DFT results

Formula, Symmetry, Case, Theory, Mean atomic volume [Å³/atom]
ZrNbN2, P4/mmm, -1.2% biaxial strain in the (110) plane, SevenNet-l3i5 (machine-learned potential), 11.4